Simulation summary

DFT-r2SCAN gives a substitutional palladium impurity at the magnesium site (Pd_Mg) in B1 MgO (uncharged, 2 unpaired e⁻) a Pd displacement from the ideal lattice site of 0.00 Å.